When Ga substituting for Ge or Si at the SiO2/Si0.75Ge0.25(001) interface (incorporated dose: 1.66x10^14 at/cm2) is calculated with r²SCAN (remark: a nearly equal site gives another shift; energies inside the insulator are largely the cost of charging the slab; an idealized interface; this method failed its lab check), the energy difference ΔE (Ge site in the bulk-like region of Si0.75Ge0.25 minus main interfacial site) is 0.08 eV, the energy difference ΔE (Si site in the bulk-like region of Si0.75Ge0.25 minus main interfacial site) is 0.06 eV, the E(Si site, 6th atomic layer of Si0.75Ge0.25) − E(main interface site) is 0.04 eV, the relative energy ΔE at the substitutional Si site in the third atomic layer of Si0.75Ge0.25 (main interface site taken as zero) is 0.00 eV, the relative energy ΔE at the substitutional Ge site in the third atomic layer of Si0.75Ge0.25 (main interface site taken as zero) is 0.02 eV and the energy change on moving the impurity from the main interface site to the Si site in the second atomic layer of Si0.75Ge0.25 is 0.03 eV.

When As in place of Si at the interface of Y3Si5(0001) on Si(111) (1.3×10¹⁴ per cm²) is calculated with HSE (remark: a lone dopant may differ; an idealized interface; the same calculation in r2SCAN failed its lab check), the ΔE vs. main interface site (Si site, Si interior) is 0.87 eV, the energy for Si-site substitution in the third atomic layer of Si with respect to the main interfacial site is 0.78 eV, the energy change on moving the impurity from the main interface site to the Si site in the second atomic layer of Y3Si5 is 0.00 eV and the energy difference ΔE (Si site in the bulk-like region of Y3Si5 minus main interfacial site) is -0.56 eV.